First-principles data

Calculations on orthorhombic InPO₄(112)/cubic ZnS(110), fit 2 with r2SCAN+rVV10 with HSE06 band edges yield a valence-band offset (InPO₄ minus ZnS) of -2.28 eV and a conduction-band offset (InPO₄ minus ZnS) of -1.16 eV. With r2SCAN+rVV10, we obtain for the rhombohedral Sb₂Te₃(0001)/cubic C(100) interface, fit 2 an interfacial work of separation of 0.358 J m⁻², a shortest nearest-neighbor distance across the interface of 2.23 angstrom and a potential step due to the interface dipole of -0.383 eV.